DFT results

According to LDA, ClCs6IO2 (P-6m2) (remark: doubtful: the cell and its end members may not have kept one structure) has a mixing energy relative to Cs3OI and Cs3OCl in the P63/mmc structure of 7.362 meV atom⁻¹.